Q: What does Boltzmann transport at a constant relaxation time (r²SCAN's bands fitted to HSE06's, with spin-orbit coupling) give for cadmium diphosphide (space group P63/mmc, hexagonal)?
A: The complexity factor with 10²¹ holes per cm³ at 600 K is 8.0.